We ran MACE-MPA-0 (machine-learned potential) on neutral As_{Sb} in Ga4PAs2Sb (space group P-42m) (32-atom supercell, referenced to the pure elements) and found that its E_f is -0.55 eV.